Q: What does MS-PBEl give for tetragonal HfNbAs (P4/nmm, No. 129) (remark: doubtful: it includes the strain energy of another functional's geometry)?
A: The formation energy is -0.8 eV/atom.

Q: What does DFT (r2SCAN) give for orthorhombic MnCo4Cd2In (Pmmm, No. 47) (remark: doubtful)?
A: The volume is 15 Å³/atom.